First-principles data

## amorphous InGaZnO$_{4}$ (a-InGaZnO$_{4}$), O atom (bonded to 2 In and 1 Ga; 2.96 Å from the defect) at an O vacancy holding one H (charge -1; as H on metal; the missing O was bonded to 3 In and 1 Zn; nearest metals Zn at 1.5 Å, Zn at 1.7 Å, Zn at 1.8 Å, Zn at 2.4 Å and Zn at 3.2 Å)
r²SCAN results
remark: such values missed their lab check; a learned potential made the glass; metals trap two of the electrons, and in HSE06 such forms are almost never as stable as charge +1; includes a lasting rearrangement of the glass
quadrupole coupling C_Q of ¹⁷O: 3.20 MHz
field-gradient asymmetry η: 0.20

## the gas-phase reaction HfCp(OtBu)3 → HfCp(OtBu)2 + OtBu
a collision-limit estimate on r2SCAN-D4//PBE0-D3(BJ) results
remark: not checked against measurements
log10 of an upper bound on the high-pressure rate constant in s⁻¹ (200 °C): -29.7
log10 of an upper bound on the high-pressure rate constant in s⁻¹ (300 °C): -20.9
log10 of an upper bound on the high-pressure rate constant in s⁻¹ (400 °C): -14.8